Q: What does RPBE ΔSCF on r²SCAN+rVV10 geometries give for a C atom (bonded to H, 2 C and Zr; one of 5 alike) of intact adsorbed ZrCp(NMe2)3 on Cu(111) (clean surface) (adsorbed at an areal density of 0.67/nm²) (remark: not checked against measurements; a charge-transfer final state, so the main line may lie higher)?
A: The core-level C 1s binding-energy shift (relative to C bonded to H, 2 C and Zr in gaseous ZrCp(NMe2)3, after adding the adsorbate-free surface's work function) is 0.08 eV.

Task: estimate the r2SCAN result for an O atom (bonded to 4 In; 2.83 Å from the defect) at an O vacancy (charge +2; the missing O was bonded to 2 In, 1 Ga and 1 Zn; nearest metals In at 2.3 Å, In at 2.6 Å, Zn at 2.7 Å, Ga at 2.7 Å and In at 3.4 Å) in amorphous 2:3:1 indium-gallium-zinc oxide (remark: such values missed their lab check; a learned potential made the glass).
Answer: NQCC C_Q for ¹⁷O -1.90 MHz and EFG asymmetry parameter η 0.38